Calculated properties

SiO2 layer on the 4H-SiC(1-100) surface, interstitial C (charge -1; spin moment 1 μB; 0.9 Å into the 4H-SiC from the interface; nearest its centre are C at 0.0 Å, C at 1.5 Å and C at 1.6 Å) in a stack
functional: PBEsol on HSE06 geometries
remark: atoms' shifts narrowly missed their lab check; one small model of the interface; includes a wider rearrangement of the stack; atoms move off their sites
initial-state C 1s binding energy shift due to the defect, for a single atom 1.5 Å from the defect centre: -1.70 eV
defect-induced ΔEB(C 1s) (initial state, one atom 1.6 Å from the defect center, lower of 2 distinct values there): 0.19 eV
defect-induced C 1s XPS binding energy shift in the initial-state approximation for the one atom of the higher-valued of 2 types located 1.6 Å from the center of the defect: 0.32 eV
initial-state Si 2p binding energy shift due to the defect, for a single atom 2.4 Å from the defect centre: -0.53 eV
initial-state Si 2p binding energy shift due to the defect, for a single atom 2.5 Å from the defect centre: -0.51 eV
initial-state O 1s binding energy shift due to the defect, for a single atom 2.6 Å from the defect centre: -1.13 eV